Zr (P6₃/mmc), Sc impurity | PBEsol on r²SCAN geometries (remark: the same calculation in r2SCAN missed its lab check on differences between solutes) | equilibrium activation energy of diffusion by vacancies, from its most stable site: 2.78 eV
Ir(Me-amd)(CO)2 adsorbed on Ir(111) precovered with 1.9 Me-amd per nm², 1.61 nm² cell, Me-amd: N,N'-dimethylacetamidinate | r²SCAN+rVV10//rev-vdW-DF2 (remark: the same calculation in rev-vdW-DF2 missed its lab check on clean surfaces) | adsorption energy (negative if bound): -3.77 eV | change in adsorption energy from the clean surface (positive if weaker): 0.19 eV